Compound; Symmetry; Case; experimental value; Functional; Remark; Result
BaPtTe(11-20) surface; #194; t_film = 9.2 Å; -; LDA; doubtful: it includes the strain energy of another functional's geometry; specific surface energy 0.71 J/m2
MgCdTi2N4; Pc; -; -; PET-OMat-S+D3(BJ) (machine-learned potential); -; "G_VRH 50.92 GPa; VRH Young's modulus 136.8 GPa; highest Gamma-point phonon wavenumber of the calculated cell 776.2 cm⁻¹; Poisson's ratio (Voigt–Reuss–Hill average) 0.343; aggregate compressional wave velocity V_P 6.820 km s⁻¹; v_t (polycrystal) 3.335 km s⁻¹"
WMo2ReSe8; #6; -; -; PET-OMat-S (machine-learned potential); doubtful: it includes the strain energy of another functional's geometry; formation energy from the elements -0.51 eV atom⁻¹
In5GaN5Sb; #156; neutral vacancy on the nitrogen sublattice (site 4 of 5), 36 atoms per supercell; -; r2SCAN; -; density of states N(E) averaged over approximately E_F ± 0.4 eV 0.143 states/eV per atom
Pd4Si; -; (101)-oriented film, about 9 Å thick, with platinum in place of the outermost palladium; -; r2SCAN; -; density of states N(E) averaged over approximately E_F ± 0.2 eV 0.423 states/eV per atom
MgYPd4Sn2(10-10) surface; #166; t_film = 4.0 Å; -; HSE06; -; calculated electronic band gap 0.00 eV
Hf5In; P4/mmm; Sc substituting for Hf (site 3 of 3), 1 in 20; -; PBEsol; -; density of states N(E) averaged over approximately E_F ± 0.4 eV 1.059 states/eV per atom
Pd2Pt6Si; #71; -; -; SOGGA; -; formation energy from the elements -0.21 eV atom⁻¹
BaAg10Zn2; #2; -; -; r2SCAN; -; "cell length a 5.401 angstrom; length of lattice vector b 7.062 angstrom; lattice constant c 7.532 angstrom"
YCu3Al2; #63; -; -; r2SCAN; -; density of states N(E) averaged over approximately E_F ± 0.4 eV 0.385 states/eV per atom
ordered PtS0.5Se1.5; #11; 2D sheet, 1-layer slab; -; LDA; -; E_vac − E_VBM 5.96 eV
alpha-copper indium diselenide; -; tantalum incorporated on the indium sublattice, 1 out of 8; -; r2SCAN; -; "total spin moment per cell 1.926 Bohr magnetons; highest spin magnetic moment among all atomic sites 1.091 Bohr magnetons"
Sc3As2Se(010) surface; #71; t_film = 10.8 Å; -; PBEsol; -; specific surface energy 0.69 J/m2
ordered ZnSe0.6Te0.4(11-20) surface; #160; t_film = 8.2 Å; -; PBEsol; -; conduction band minimum below the vacuum level 3.67 eV
CaIr2B2(010) surface; #70; t_film = 4.6 Å; -; vdW-DF-cx; doubtful; density of states N(E) averaged over approximately E_F ± 0.2 eV 0.359 states/eV per atom
Ca2PdAu; #65; -; -; r2SCAN; -; elastic Debye temperature θ_D 221.6 K
Ba2WO5; Pnma; Mo substituting for W, 1 in 4; -; TM; doubtful: it includes the strain energy of another functional's geometry; substitution energy 0.75 eV
FeCo4Ni3B4; #38; ruthenium incorporated on the cobalt sublattice (next to 4 B, 2 Co and 9 Ni), 1 out of 12; -; PBEsol; doubtful; "density of states N(E) averaged over approximately E_F ± 0.4 eV 0.905 states/eV per atom; spin polarisation of the electronic states near the Fermi level -23.21 %; total spin moment per cell 11.39 Bohr magnetons; highest spin magnetic moment among all atomic sites 1.983 Bohr magnetons"
Ti2Ag2Cu2AlGa; P-4m2; -; -; TM; doubtful: it includes the strain energy of another functional's geometry; TiAgCuAl–TiAgCuGa mixing energy (F-43m endmembers as reference) -2.228 meV/atom
NbCo5; #216; -; -; HSE06; -; "density of states N(E) averaged over approximately E_F ± 0.4 eV 0.568 states/eV per atom; spin polarisation of the electronic states near the Fermi level -43.94 %; highest spin magnetic moment among all atomic sites 1.933 Bohr magnetons"
TiWRu3Co3; #99; molybdenum incorporated on the titanium sublattice, 1 out of 4; -; PBEsol; -; density of states N(E) averaged over approximately E_F ± 0.4 eV 1.054 states/eV per atom
Au4Cu2LiZn2; #12; -; -; r2SCAN; -; formation energy from the elements -0.22 eV atom⁻¹
AgAl(100) surface; #123; t_film = 4.3 Å; -; r2SCAN+SOC; doubtful: it includes the strain energy of another functional's geometry; specific surface energy 1.03 J/m2
face-centered cubic aluminum(001) surface; -; t_film = 10.0 Å; work function 4.41 eV (fcc, (001) face); PBEsol; -; work function 4.32 eV